DFT results

a learned potential, at 300 K with vibrations, on a structure that the potential relaxed and DFT didn't predicts that hexagonal Zr₂TaB₆ (#191) has a MLIP atomic volume at room temperature with phonon contributions of 9.83 A^3/atom.
a learned potential, at 300 K with vibrations, on a structure that the potential relaxed and DFT didn't gives MnCd15Sn16As24P8 (P1) a MLIP atomic volume at room temperature with phonon contributions of 26.90 A^3/atom.